DFT results

According to GGA-PBEsol, LaCu2GaGe (I4mm) has a N(E) within ~0.2 eV of EF of 0.376 states/eV per atom, a GH of 47.46 GPa, a VRH Young's modulus of 123.2 GPa, an elastic tensor component C11 of 181.4 GPa, an elastic tensor component C12 of 47.78 GPa and an elastic tensor component C13 of 78.56 GPa. According to GGA-PBEsol, LaNbO4 (Cmc21) has a heat of formation of -3.2 eV atom⁻¹. At the SevenNet-0 (machine-learned potential) level, AlO6RuSr2 (Fm-3m) (remark: not the ground state) shows a lowest q = 0 optical phonon frequency ν_opt (minus sign if imaginary) of -77.50 cm^-1. According to HSEsol, D022 Ni3V has a lowest q = 0 optical phonon frequency ν_opt (minus sign if imaginary) of 210.7 cm^-1. According to PET-MAD-S 1.6 (machine-learned potential), PbGe2SSe2 (P-3m1) has a bulk modulus B0 of 57 GPa. According to r²SCAN, BS3Y (C2/m) (+2.25% (001) biaxial strain) (remark: without LO-TO splitting) has a highest phonon wavenumber at q = 0 (without LO–TO splitting) of 659 cm^-1. According to optPBE-vdW, Bi2NbO8Ta (P2) has a heat of formation of -2.4 eV atom⁻¹. According to r²SCAN, K2S4SnSr (I-42m) (-4.5% (001) biaxial strain) has a strain energy per atom of 20.42 meV/atom and an average in-plane normal stress (+ tensile, − compressive) of -2.977 GPa.